compound, symmetry, case, method, result
Sr2GaSi, Amm2, -, r2SCAN, computed band gap 0.00 eV
Ta5W, C2/m, (11-2) surface, r2SCAN, surface energy 2.71 J/m²
digallium tritelluride, Cc, -, r²SCAN+rVV10, bulk modulus 31 GPa
Mg2HgZn2Se5, I-4m2, -, HSE06, computed least direct gap 1.88 eV; computed band gap with spin-orbit coupling 1.76 eV